Computed values

PET-OMAD-S (machine-learned potential) gives Zr3Hg (Pm-3n) a bulk elastic modulus of 109 GPa.
PBEsol gives cubic Mo₆PtRh (Pm3̄, cubic) a mass density of 12.00 g/cm³, a mean NN distance of 2.529 Å, a unit-cell edge length a of 4.945 Å and an average distance from the Rh site to its 12 nearest neighbors of 2.759 Å.
HISS predicts that tetragonal manganese aluminum (P4/mmm, tetragonal) (remark: doubtful; without LO-TO splitting) has a maximum zone-center phonon frequency (no LO-TO splitting) of 286 cm-1.
PBEsol predicts that CrNi5 (P-62m) has an electronic density of states near the Fermi level (within about 0.2 eV) of 1.495 states/eV per atom, an electron spin polarization in an energy window around EF of 0.18 %, a Hill-averaged shear modulus GH of 88.97 GPa, an aggregate Young's modulus Y (VRH) of 238.1 GPa, a single-crystal elastic constant C11 of 395.0 GPa and a single-crystal elastic constant C12 of 194.0 GPa.
WC predicts that hexagonal Ca₃NiAl₃Si₂ (P6̄2m, hexagonal) has a calculated bandgap energy of 0.00 eV.
PBEsol predicts that Ti2V2Ir (I4/mmm) (remark: without LO-TO splitting) has a maximum zone-center phonon frequency (no LO-TO splitting) of 330 cm-1.
r2SCAN predicts that TiWCoCu (Pmmm) has a longest Ti bond length in the first coordination shell of 2.721 Å.
HISS predicts that tetragonal ZrInGa₂ (I4̄m2, tetragonal) has a lowest zone-center optical phonon frequency (negative if imaginary) of 84.39 cm-1.
DD-RSH-CAM gives delafossite copper aluminum oxide (R3̄m, rhombohedral) a calculated bandgap energy of 4.40 eV.
PBEsol gives trigonal Hf₂ZrCN₂ (P3m1, trigonal) (+3% uniaxial strain parallel to [112̄0]) a cell volume per atom of 12.1 Å³ per atom.
PBEsol gives monoclinic SrMgO₄ (C2, monoclinic) (remark: without LO-TO splitting) a maximum zone-center phonon frequency (no LO-TO splitting) of 866 cm-1.
BLYP gives monoclinic MgAg₂SnSSe₃ (Cm, monoclinic) an enthalpy of formation of -0.58 eV atom⁻¹.